Simulation summary

Compound  Case  Functional  Remark  Bader net atomic charge of the reacting Ti at the saddle point [e]  Bader net atomic charge of the reacting W at the saddle point [e]  Bader net atomic charge of the reacting Cl at the saddle point [e]
bare TiN(100)  reaction WCl5 → WCl4* + Cl* at a full inhibitor layer of bis(dimethylamino)dimethylsilane (bound by SiMe2(NMe2)2 → SiC4H12N* + C2H6N*; 1.1 per nm²), less one molecule per cell,, 1.78 nm² cell  r2SCAN+rVV10  its electronic state is in doubt  1.91  1.45  -0.69